{"formula": "In6N5As", "sg": "P31m", "xc": "HSE03", "computed Eg (direct) [eV]": 0.191}
{"formula": "CTe2", "sg": "P63/mmc", "xc": "LDA", "remark": "doubtful: it includes the strain energy of another functional's geometry", "energy relative to the Ibam phase [meV/atom]": 158.3}